Computed values

DFT-PBE predicts that the (100) facet of tetragonal Fe1 Ni1 S2 Tl1 (space group I4̄m2) (d_slab = 5.5 Å) (remark: not the ground state; doubtful: it includes the strain energy of another functional's geometry) has a surface energy of 0.52 J m-2.
DFT-PBEsol predicts that an atomically thin sheet of Ge1 S9 Si2 Zn3 has a near-Fermi-level density of states (DOS, window half-width ≈ 0.4 eV) of 0.211 states/eV per atom.
DFT-PBEsol predicts that a neutral C interstitial in theta-TaN (space group P-6m2) (under -1% of biaxial strain in the (0001) plane, 36-atom cell) has a near-Fermi-level density of states (DOS, window half-width ≈ 0.4 eV) of 0.128 states/eV per atom.
DFT (r2SCAN) predicts that In2GaAl3As6 (space group C2/m) has a near-Fermi-level density of states (DOS, window half-width ≈ 0.4 eV) of 0.319 states/eV per atom.
PBE+D3 predicts that the neutral sulfur self-interstitial (Sᵢ) in hexagonal Ag2 Ba2 C1 S1 (space group P6̄m2) (supercell of 24 atoms) has a near-Fermi-level density of states (DOS, window half-width ≈ 0.4 eV) of 0.290 states/eV per atom.
PBE+D3(BJ) predicts that a neutral tin-on-titanium antisite (Sn_Ti) in trigonal S3 Se1 Sn1 Ti1 (space group P3m1) (pure-element reservoirs, 24-atom supercell) has an E_f of 2.78 eV.
DFT-PBEsol predicts that tetragonal strontium hafnate has a calculated largest eigenvalue gap in the neighborhood of the Fermi level of 4.073 eV and a calculated energy gap between occupied and unoccupied states of 4.073 eV. When SrHfO3 (cubic perovskite, Pm-3m) is measured, the band gap is 6.1 eV.
DFT (r2SCAN) predicts that tetragonal zirconium germanate (space group P4/nbm) has a calculated largest eigenvalue gap in the neighborhood of the Fermi level of 4.129 eV and a calculated energy gap between occupied and unoccupied states of 4.129 eV.